Calculated properties

ωB97M-V//ωB97X-D3(BJ) gives gaseous Fe(SiH3)(CO)2 (name: dicarbonyl(silyl)iron) (remark: not checked against measurements; a ground state's spin is unsure; spin-contaminated) an adiabatic ionization energy (the cation is rearranged) of 7.06 eV. HSE06 predicts that C on O's site next to Ta on Hf's site in monoclinic HfO2 [P21/c] (charge 0, spin 1/2, on the O site with 4 Hf at a mean 2.20 Å, about C1 symmetry, nucleus: O with 3 Hf at 2.14 to 2.24 Å and 1 Ta at 2.22 Å, 2.53 Å from the atom with the most spin) (remark: this charge is never the stable one) has an isotropic ¹⁷O hyperfine coupling a of -27.4 MHz, an axial ¹⁷O hyperfine coupling b (A∥ = a + 2b) of -9.98 MHz, a quadrupole coupling eQVzz/h of ¹⁷O of -1.46 MHz, a field-gradient asymmetry η of 0.58, a net spin on the atom (in its Voronoi cell) of 0.061 electrons and a net s spin on the atom (in its PAW sphere) of 0.003 electrons. r²SCAN predicts that a hydrogen–vacancy defect pair ($\mathrm{H_{i}}$–$\mathrm{v_{In}}$) in InGaZnO$_{4}$ [P2/m] (cation-ordered structure, In site coordinated by 6 O, average distance 2.19 Å, total magnetic moment 2 μB for q = +2 and 1 μB for q = +1) (remark: the same atoms are lower as another defect; one vibration describes it poorly; one charge would lose its carrier to a band; from an extrapolated curve; such values missed their lab check) has a Huang Rhys factor (charge +2, from the geometry of charge +1) of 42. LAK ΔSCF on r2SCAN geometries gives an O atom (of a hydroxyl; neighbours Ga at 1.87 Å (which has 4 O), Ga at 2.26 Å (5 O), In at 2.32 Å (6 O); H at 0.993 Å; 0.99 Å from the defect) at interstitial H (charge +1; as a hydroxyl; nearest metals Zn at 2.3 Å, Zn at 2.4 Å, Ga at 2.4 Å, Ga at 2.5 Å and In at 3.0 Å) in amorphous mixed oxide of indium, gallium and zinc in the atomic proportions 2:3:1 (remark: a learned potential made the glass; without the cell's charged background, about 0.2 eV higher per unit of positive charge) a core-level O 1s binding-energy shift (relative to its element's mean in the defect-free film) of 1.46 eV. r²SCAN gives MgZnO$_{2}$ in space group Pmc2₁ doped to 2.6×10²¹ cm⁻³ with Ga on the Zn sublattice (12.5% of sites) (ordered alloy, periodic array of neutral dopants, at the undoped r2SCAN lattice, site symmetry m) (remark: not checked against measurements) a mean nearest-neighbor distance of Ga of 1.888 Å, a shortest nearest-neighbor distance of Ga of 1.880 Å, a longest nearest-neighbor distance of Ga of 1.893 Å, a displacement of Ga from the lattice site of 0.01 Å and a mean nearest-neighbor distance of the replaced atom in the undoped host of 1.982 Å. optB88-vdW//rev-vdW-DF2 gives the reaction cyclo[C(CH$_{3}$)N(CH$_{3}$)SiN(CH$_{3}$)]* → SiN(C(CH$_{3}$)(NCH$_{3}$))(CH$_{3}$)* on Co(0001) (remark: the same calculation in rev-vdW-DF2 missed its lab check) an activation barrier from the adsorbed reactant of 0.35 eV. r2SCAN+rVV10 gives a shorted capacitor of wurtzite Al0.67Sc0.33N (0001) between Ti-ended TiN(111) electrodes (8 cation planes thick, ordered alloy with zigzag chains of the rarer cation, rock-salt TiN strained to fit the film, abrupt single-domain model, with Pt in place of the metal of the electrode's first plane at its top interface) (remark: not checked against measurements; the electrode is strained by up to 5.6%; an electrode reconstructed; such voltages were far off in lab checks, mostly with the wrong sign) a built-in voltage (top electron barrier minus bottom, at zero displacement field) of 0.76 V. binary-encounter-Bethe (BEB) theory on Hartree-Fock orbitals with an ωB97M-V threshold gives gaseous ZnEt(NEtMe) (name: ethyl(ethylmethylamido)zinc) (remark: this method missed its lab check) a peak total electron-impact ionization cross section of 19.0 Å². r²SCAN gives an O atom (bonded to 1 In and 3 Zn; 3.02 Å from the defect) at an O vacancy holding one H (charge +1; as H on metal; the missing O was bonded to 2 In and 2 Zn; nearest metals Zn at 2.0 Å, Zn at 2.0 Å, In at 2.2 Å, In at 2.9 Å and Zn at 3.2 Å) in amorphous In-Zn oxide (In:Zn = 1:5) (remark: not checked against measurements; a learned potential made the glass; without the cell's charged background, about 0.2 eV higher per unit of positive charge; with the core hole its sign may differ) an initial-state O 1s binding-energy shift (relative to its element's mean in the defect-free film) of 0.19 eV and an initial-state O 1s binding-energy shift (relative to the same atom without the defect) of 0.17 eV. r2SCAN+rVV10 gives the reaction Zr* + 4 F* + HCOOH(g) → ZrF3(HCOO)(g) + HF(g) at the added Zr atom (originally bonded to 6 F) on β-ZrF$_{4}$(100) bearing one additional ZrF$_{4}$ unit (1.54 nm² supercell) (remark: this method missed its lab check on which materials etch) an overall reaction energy per atom removed of 2.25 eV. HSE06 ΔSCF on r2SCAN geometries predicts that an In atom (neighbours O at 2.06, 2.11, 2.12, 2.15 and 2.29 Å; nearest metal Ga at 3.03 Å) in amorphous mixed oxide of indium, gallium and zinc in the atomic proportions 1:3:2 (quenched sample no. 6, free of defects) (remark: not checked against measurements; a learned potential made the glass) has a core-level In 3d binding-energy shift (relative to its element's mean in the defect-free film) of 0.52 eV. LAK on r2SCAN geometries predicts that an O atom (bonded to 3 In; 2.74 Å from the defect) at interstitial H (charge +1; as a hydroxyl; nearest metals Ga at 2.2 Å, Zn at 2.4 Å, Ga at 2.7 Å, In at 2.8 Å and In at 2.9 Å) in amorphous mixed oxide of indium, gallium and zinc in the atomic proportions 1:4:1 (remark: such values missed their lab check; a learned potential made the glass) has a quadrupole coupling C_Q of ¹⁷O of 5.33 MHz. RPBE + harmonic transition-state theory on rescaled rev-vdW-DF2 geometries and vibrations gives near-surface diffusion of atomic S into the Pd(111) slab (sulfur coverage 1.7 nm⁻², from the most favorable site on the surface to the most favorable one at most 2.15 Å beneath it) (remark: not checked against measurements) a log10 of the rate constant in s⁻¹ (200 °C) of -2.9, a log10 of the rate constant in s⁻¹ (300 °C) of -0.2 and a log10 of the rate constant in s⁻¹ (400 °C) of 1.7. BEEF-vdW on rev-vdW-DF2 geometries predicts that an ordered monolayer of the thiol C6H6S (R-SH → RS* + H*, R = phenyl, H* on a surface anion) on uncoated rutile-phase SnO$_{2}$(110) (remark: this kind of calculation missed its lab check; sensitive to the slab's thickness) has a packing density with the lowest energy per molecule (out of 2.33, 3.11 and 4.66) of 2.33 molecules/nm². r²SCAN predicts that tungsten on the gallium site with added hydrogen near the interface of a-HfO$_{2}$ on a-InGaZnO$_{4}$ (a-InGaZnO$_{4}$ side of interface 1, d = 1.4 Å) (remark: one site in one model; one charge is only metastable; includes a wider rearrangement of the stack; an unsure charge correction; not checked against measurements) has a transition level above valence band of amorphous InGaZnO4 (+4/+3) of 2.54 eV. HSE06 on r2SCAN geometries gives an O atom (bonded to 1 Ga and 2 Zn at 1.85 to 2.05 Å) in amorphous Ga-Zn mixed oxide with a molar Ga-to-Zn ratio of 1:5 (quenched sample no. 4, free of defects) (remark: such values missed their lab check; a learned potential made the glass) a quadrupole coupling C_Q of ¹⁷O of 4.28 MHz. r2SCAN+rVV10//rev-vdW-DF2 predicts that the elementary step Si$_{2}$H$_{6}$_ad → 2 SiH$_{3}$_ad on Mo(321) with a Cl precoverage of 7.2 × 10¹⁴ atoms/cm² (supercell area of 1.11 nm²) (remark: the same calculation in rev-vdW-DF2 missed its lab check on clean surfaces' barriers; the layer rearranges into a higher form than its reference, and a lower one may exist; an adsorbed state may be short-lived; it may split as it lands; only an estimate, as no saddle converged) has an activation barrier from the adsorbed reactant of 0.28 eV. RPBE//rev-vdW-DF2 predicts that the SiH$_{3}$N(CH$_{3}$)$_{2}$* → N(CH$_{3}$)$_{2}$* + SiH$_{3}$* step on Si-terminated C54 TiSi$_{2}$(111) at an F pre-coverage of 13.2 nm⁻² (supercell area of 1.36 nm²) (remark: the surface itself rearranges; the layer rearranges into a lower form than its reference; it may split as it lands; the layer has a lower arrangement that the search missed; the barrier may be too high, as the path starts above the reactants' lowest state; counts from the reactant's rearranged layer; the top may be too high, as its layer is in a higher form than the reactant's; the search may have missed a lower arrangement of the layer; may include a further rebuilding of the surface; the layer is metastable) has an activation barrier from the adsorbed reactant of 2.16 eV. RPBE//r2SCAN+rVV10 predicts that the ligand transfer Cl* + Hdmae → dmae* + HCl (dmae = 2-dimethylaminoethoxide), which hands dmae to a top Cu atom (originally bonded to 3 Cl) on CuCl(110) (1.60 nm² cell) (remark: r2SCAN+rVV10 missed its lab check on barriers; a bond has opened before the start, over an unknown barrier; a lower path may exist; the saddle may be that of another motion; the whole slab distorted, so it may not be the real surface) has a transition-state energy (relative to the separated reactants) of 2.09 eV and a reverse barrier (from the adsorbed products) of 0.18 eV. HSE06 gives a silicon–calcium defect pair ($\mathrm{Si_{Al}}$–$\mathrm{Ca_{Al}}$) in AlN (charge +1, spin 1/2, about C1 symmetry, nucleus: Al with 4 N at 1.86 to 1.90 Å, 1.9 Å from the atom with the most spin, the higher in isotropic coupling's size of 2 such) (remark: the isotropic part lacks core polarization) an isotropic ²⁷Al hyperfine coupling a of -28.4 MHz and an axial ²⁷Al hyperfine coupling b (A∥ = a + 2b) of 0.86 MHz. DD-r2SCAN gives a silicon atom occupying a hafnium lattice site ($\mathrm{Si_{Hf}}$) in HfZrO$_{4}$ [Pc] (N↑ − N↓ equivalent to 1 μB at q = -1 and 0 μB at q = -2) a mass-weighted displacement ΔQ between the charge states (-1/-2) of 2.44 amu^½ Å and a largest displacement of an atom between the charge states (-1/-2) of 0.19 Å. PBEsol on r2SCAN geometries predicts that zirconium impurity atoms dissolved in Mo$_{3}$Si [Pm-3n] (chemical-potential range limited by precipitation of the pure elements or by vacancies forming spontaneously, without other compounds as competing phases) (remark: the same calculation in r2SCAN missed its lab check) has an equilibrium activation energy of diffusion by Mo vacancies, from its most stable site (Mo-rich) of 5.36 eV and an equilibrium activation energy of diffusion by Mo vacancies, from its most stable site (Si-rich) of 4.87 eV. LDA on r2SCAN+rVV10 geometries predicts that a wurtzite Ga$_{0.67}$Sc$_{0.33}$N(0001) capacitor with short-circuited Ir(111) electrodes (8 cation monolayers, chemically ordered with zigzag rows of the minor cation, single-domain state, abrupt contacts to fcc Ir strained onto the film) (remark: the same calculation in HSE06 missed its lab check) has an electron barrier (interface that the polarization points away from) of 1.54 eV, an electron barrier (interface that the polarization points toward) of 2.00 eV, a hole barrier (interface that the polarization points away from) of 1.56 eV and a hole barrier (interface that the polarization points toward) of 1.11 eV. r2SCAN+rVV10 gives a short-circuited Ru(0001)/HfO$_{2}$(111)/Ru(0001) capacitor with a polar Pca2_1 film (6 cation planes thick, hcp Ru strained to fit the film, abrupt single-domain model, polarization counted from cubic fluorite, with 1/2 O removed and 1/2 N added for each outermost cation at its top interface, polarized away from the top interface, at the interface that the polarization points away from) (remark: not checked against measurements) a greatest height of the film's O beyond its outermost cations of 0.72 Å. HSE06 on r2SCAN geometries gives the nearest metal to an H on metal at an O vacancy holding two H (charge 0) in amorphous In-Zn mixed oxide with a molar In-to-Zn ratio of 1:2 (remark: such values missed their lab check; a learned potential made the glass; some sites include a lasting rearrangement of the glass) a size of the quadrupole coupling C_Q of ⁶⁷Zn (mean over 13 sites where that is Zn) of 18.5 MHz, a size of the quadrupole coupling C_Q of ⁶⁷Zn (lowest of 13 sites where that is Zn) of 8.3 MHz, a size of the quadrupole coupling C_Q of ⁶⁷Zn (highest of 13 sites where that is Zn) of 29.5 MHz, a scatter (1σ) of the size of the quadrupole coupling C_Q of ⁶⁷Zn (over 13 sites where that is Zn) of 5.6 MHz, a size of the quadrupole coupling C_Q of ⁶⁷Zn (mean over the 9 sites where it's bonded to 3 O and 1 H) of 19.1 MHz and a size of the quadrupole coupling C_Q of ⁶⁷Zn (mean over the 3 sites where it's bonded to 4 O and 1 H) of 17.3 MHz. PBEsol predicts that tetragonal Hf$_{0.5}$Zr$_{0.5}$O$_{2}$:Ba,Ta (P42/nmc, 3.12% Ba and 6.25% Ta relative to all cations) (relaxed lattice parameters and positions (zero stress), one Zr$_{15}$Hf$_{14}$Ta$_{2}$BaO$_{64}$ SQS, no configurational averaging) (remark: not checked against measurements; the tetragonal cell is distorted, and is tetragonal only on average) has a shortest edge of the pseudocubic cell of 5.090 Å, a middle edge of the pseudocubic cell of 5.092 Å and a longest edge of the pseudocubic cell of 5.250 Å. PBEsol ΔSCF on r2SCAN+rVV10 geometries gives a surface O atom (bonded to H and 3 Zn; 0.1 Å above the adsorbate-free surface's top heavy atom) beside intact adsorbed iPrOH on hydroxylated wurtzite ZnO(0001), with 5.6 bridging OH per nm² (coverage 0.92 per nm²) (remark: the slab has an unscreened polarization field; the slab's own field lowers the top's lines by roughly 0.2 eV against the substrate's; at best metastable, as a reacted form is lower; a bond of the surface opens) a core-level O 1s binding energy (from the vacuum level of the adsorbate-free surface, calibrated to one measured line) of 534.53 eV and a core-level O 1s binding-energy shift (relative to the substrate's own line) of 1.00 eV. DD-PBE0 on HSE06 geometries predicts that Hf on Si's site next to S on O's site in alpha-quartz SiO2 [P3221] (charge +3, spin 1/2, about C1 symmetry, nucleus: O with 1 S at 1.58 Å and 1 Si at 1.74 Å, 1.58 Å from the atom with the most spin) has an isotropic ¹⁷O hyperfine coupling a of -27.3 MHz, an axial ¹⁷O hyperfine coupling b (A∥ = a + 2b) of -29.8 MHz, a quadrupole coupling eQVzz/h of ¹⁷O of -9.99 MHz and a net spin on the atom (in its Voronoi cell) of 0.160 electrons. HSE06 on r2SCAN geometries predicts that an O atom (bonded to 3 In at 2.07 to 2.14 Å) (the higher in coupling of 2 such) in amorphous In-Ga oxide (In:Ga = 3:1) (defect-free, quenched sample 5) (remark: such values missed their lab check; a learned potential made the glass) has a quadrupole coupling C_Q of ¹⁷O of 6.39 MHz. rev-vdW-DF2 predicts that the band of the P-H stretch of PH bonded to Ga, In and P (one mode per cell) at the reacting site before the step PH3(g) + H* → PH2* + H2(g) (at a surface P atom; with one H on each dimer) on 2×2 In$_{0.5}$Ga$_{0.5}$P(001) surface under H coverage (1.3 nm² surface cell) (remark: not checked against measurements) has an infrared intensity (per cell, field normal to the surface) of 2.5 km/mol. harmonic transition-state theory on RPBE//rev-vdW-DF2 gives the reaction IrCp(CO)2* → Ir(cyclo[CCHCHCHCH])(CO)2* + H* on Ir(111) precovered with 5.6 CO per nm² (supercell area of 1.61 nm²) (remark: may be too fast, as any rise to the separated fragments isn't counted) a log10 of the reaction probability per collision from the gas (300 °C, if the layer doesn't block it) of -15.3. rev-vdW-DF2 on r2SCAN+rVV10 geometries predicts that the reaction Ti-O + H2 → Ti-H + H-O of one molecule with one Ti-O bond in glassy SrTiO$_{3}$ (at one 1.8 Å bond picked as typical, with the attacked Ti bonded to 4 O, and the leaving O to 1 Ti and 4 Sr at angles of 83°, 86°, 106° and 120° to the bond) (remark: barely checked against measurements; a learned potential made the glass; other bonds change too; probably about 0.2 eV too low, to judge by coupled cluster on molecules; the search is unsure in glasses with a metal; reducing the cations instead may be far more favourable; the attacked bond doesn't fully break) has a transition-state energy (relative to the free gas and the empty glass) of 1.87 eV and an activation barrier (from the molecule's lowest state beside the bond) of 1.96 eV.